crystal  system  theory  remark  result
germanium (100) surface, initially bare with p(2×2) buckled dimers, with 6.3 × 10¹⁴ S atoms/cm² adsorbed  reaction H2S(g) → S(surface) + H2(g), simulation cell with a 1.28 nm² cross-section parallel to the surface  RPBE//r²SCAN+rVV10  r2SCAN+rVV10 missed its lab check on metals; a rebuilt layer, which a real surface needn't reach  mean energy change of the reaction on going from zero to this coverage -0.60 eV
(0001) surface of GaN, three quarters of its topmost gallium atoms capped by NH2 and the remainder by NH3, after exchanging 5.7 NH2 per square nanometer for chlorine  reaction NH2(surface) + 1/2 Cl2(g) → Cl(surface) + 1/2 N2(g) + H2(g), simulation cell with a 1.05 nm² cross-section parallel to the surface  HSE06//r²SCAN+rVV10  not checked against measurements; the polar slab has an unscreened field  mean energy change of the reaction on going from zero to this coverage -0.85 eV
initially bare Ag(111), after adsorbing 6.9 F per nm²  reaction 1/2 F2(g) → F(surface), 0.86 nm² cell  RPBE//r²SCAN+rVV10  r2SCAN+rVV10 missed its lab check  mean energy change of the reaction on going from zero to this coverage -2.06 eV; avg. reaction energy, initial coverage 4.6 nm⁻², final coverage as stated -1.77 eV
Cl adsorbed on clean Ir(100), coverage 3.4 nm⁻²  reaction 1/2 Cl2(g) → Cl(surface), simulation cell with a 1.18 nm² cross-section parallel to the surface  r²SCAN+rVV10  this method missed its lab check  mean energy change of the reaction on going from zero to this coverage -2.34 eV; avg. reaction energy, initial coverage 0.9 nm⁻², final coverage as stated -2.34 eV
Br adsorbed on clean Rh(100), coverage 3.5 nm⁻²  reaction 1/2 Br2(g) → Br(surface), simulation cell with a 1.15 nm² cross-section parallel to the surface  r²SCAN+rVV10  this method missed its lab check; its electronic state is in doubt  mean energy change of the reaction on going from zero to this coverage -2.77 eV; avg. reaction energy, initial coverage 0.9 nm⁻², final coverage as stated -2.75 eV
initially bare Pd(111), after adsorbing 11.4 Br per nm²  reaction Br(g) → Br(surface), 0.79 nm² cell  rev-vdW-DF2//r²SCAN+rVV10  r2SCAN+rVV10 missed its lab check; a rebuilt layer, which a real surface needn't reach; its electronic state is in doubt; r2SCAN+rVV10's magnetism here may be an artefact  mean energy change of the reaction on going from zero to this coverage -2.38 eV
Br-substituted anatase TiO2(001), with 7.0 O/nm² of the initially bare surface replaced by 2 Br per O  reaction O(surface) + 2 HBr(g) → 2 Br(surface) + H2O(g), simulation cell with a 1.28 nm² cross-section parallel to the surface  RPBE//r²SCAN+rVV10  not checked against measurements; a rebuilt layer, which a real surface needn't reach; the starting surface has a lower form  mean energy change of the reaction on going from zero to this coverage -0.45 eV; avg. reaction energy, initial coverage 5.5 nm⁻², final coverage as stated 1.04 eV
Cl-for-OH exchanged Si(111) (2.6 per nm²) starting from one OH on every top Si  reaction OH(surface) + 1/2 Cl2(g) → Cl(surface) + 1/2 O2(g) + 1/2 H2(g), simulation cell with a 1.15 nm² cross-section parallel to the surface  RPBE//r²SCAN+rVV10  r2SCAN+rVV10 missed its lab check on metals  mean energy change of the reaction on going from zero to this coverage 1.32 eV